DFT results

[AM05] V₃Zn₆AlGa₂ (space group C2/m) (remark: doubtful: it includes the strain energy of another functional's geometry): energy of mixing from VZn2Ga and VZn2Al in the P4/mmm structure = 0.762 meV/atom